DFT results

PBEsol predicts that the (11-20) surface of Sc4PdZnGa2 [R-3m] (9.3 Å film) has a WF of 3.71 eV.
rMS-RPBEl predicts that a (100) film of ZrRu2Si2 (zirconium ruthenium silicide) (about 8 Å thick (on the ordered crystal's own axes), with Pd for the outermost Ru) (remark: doubtful) has a WF of 4.51 eV.
LDA predicts that the (110) face of intermetallic MgNi2Al [Fm-3m, No. 225] (4.1 Å film) has a WF of 3.74 eV.
PBEsol predicts that a (100) film of CaFeNiAs2 (calcium iron nickel arsenide) (about 8 Å thick) (remark: not the ground state) has a WF of 4.22 eV.
MS0 predicts that the (11-20) face of Mg4Ir2GeSi [P-6m2, No. 187] (10.5 Å film) has a WF of 4.30 eV.
PBEsol gives a (010) film of intermetallic MnIr5 (about 11 Å thick) a WF of 5.44 eV.
PBEsol predicts that the (100) face of YMnSiN [P4/nmm, No. 129] (3.6 Å film) has a WF of 3.82 eV.
LDA gives a sheet of ZrNbTe4 (zirconium niobium telluride) [C2/m, No. 12] (2 layers) a WF of 4.95 eV.
HSE06 predicts that the (101) face of intermetallic Ta5Nb2 [I4/mmm, No. 139] (9.7 Å film) has a WF of 3.67 eV.
r2SCAN+SOC predicts that the (100) surface of HfTaC2 [P4/nmm] (9.6 Å film) has a WF of 3.65 eV.
LDA predicts that the (110) face of intermetallic TiIr8 [I4/mmm, No. 139] (17.2 Å film) has a WF of 5.04 eV.
LDA predicts that a sheet of ScHf3Te8 (scandium hafnium telluride) [C2/m, No. 12] (2 layers) (remark: doubtful) has a WF of 5.53 eV.
PBEsol predicts that the (110) face of ordered Nb2W0.5Mo2.5 [P4/mmm, No. 123] (4.5 Å film) has a WF of 4.50 eV.
optB88-vdW gives the (001) face of intermetallic Ti6Ru5Ir [Immm, No. 71] (12.9 Å film) a WF of 4.17 eV.
PBEsol predicts that the (10-10) face of intermetallic Mg3La3AuIn2 [P-62m, No. 189] (13.3 Å film) has a WF of 3.03 eV.
HSE06 predicts that the (100) face of Ti4Nb2CN5 [C2/m, No. 12] (4.5 Å film) has a WF of 2.93 eV.
HSE06 gives the (11-20) surface of V2RhC [P63/mmc] (4.2 Å film) a WF of 3.99 eV.
HISS predicts that a (100) film of intermetallic Rh3Sn4 (about 12 Å thick) has a WF of 4.26 eV.
LDA gives Br_S in a sheet of YZnPS (1 in 8) (remark: doubtful) a WF of 4.90 eV.
r2SCAN+rVV10 gives the (10-10) face of intermetallic TaNiGa [P-62m, No. 189] (16.3 Å film) a WF of 4.36 eV.
HSE06 predicts that the (101) face of intermetallic Mg2Zr2Zn [I4/mmm, No. 139] (9.3 Å film) has a WF of 3.35 eV.
HSE06 gives a (010) film of intermetallic Au5Cu (about 8 Å thick ({11-20} on the underlying hexagonal axes)) a WF of 4.88 eV.
PBEsol predicts that the (110) surface of V2MoMn [F-43m] (4.2 Å film) has a WF of 4.59 eV.
HSE12s gives a (10-10) film of intermetallic BaCu2Al (about 7 Å thick (on the ordered crystal's own axes), with Au for the outermost Cu) a WF of 3.23 eV.
r2SCAN predicts that a (001) film of intermetallic MgScNi (about 8 Å thick (on the ordered crystal's own axes), with In for the outermost Mg) has a WF of 3.75 eV.
HSE06 predicts that the (11-20) face of Ta2MoCrN4 (tantalum molybdenum chromium nitride) [P-6m2, No. 187] (5.7 Å film) has a WF of 3.61 eV.
HSE06 predicts that the (110) surface of AgCu4Zn5 [P4/mmm] (8.1 Å film) has a WF of 4.42 eV.
HSE06 predicts that a (100) film of ZrVSb (zirconium vanadium antimonide) (about 8 Å thick (on the ordered crystal's own axes)) has a WF of 4.18 eV.
MS-B86bl gives a (110) film of intermetallic CaMgAuIn (about 12 Å thick (on the ordered crystal's own axes), with Cd for the outermost In) a WF of 3.72 eV.
PBEsol gives the (010) face of Y6GeTe3Se2 [C2/m, No. 12] (12.4 Å film) a WF of 2.95 eV.
PBEsol gives the (11-20) face of MgB (magnesium boride) [R-3m, No. 166] (7.8 Å film) a WF of 4.01 eV.
PBEsol gives a sheet of ZrReS4 (zirconium rhenium sulfide) a WF of 5.66 eV.